First-principles data

With PET-MAD-S 1.6 (machine-learned potential), we obtain for a (001)-oriented surface of Ag [Fm-3m, No. 225] (10.4 Å thick film) a surface formation energy of 1.0 J m-2. When Ag (Fm-3m) is measured, the mean surface energy is 1.14 J/m² (crystal-vapour). Calculations on a (001)-oriented surface of NiPd [C2/m, No. 12] (8.6 Å thick film) with EAM (force field) yield a surface formation energy of 1.8 J m-2. Calculations on a (010)-oriented surface of M'-TaYO4 (5.4 Å thick film) with PBE (remark: doubtful: it includes the strain energy of another functional's geometry) yield a surface formation energy of 0.5 J m-2. With r2SCAN, we obtain for the (100) surface of monoclinic CoGe [C2/m] (11.3 Å film) (remark: doubtful: it includes the strain energy of another functional's geometry) a surface formation energy of 1.8 J m-2.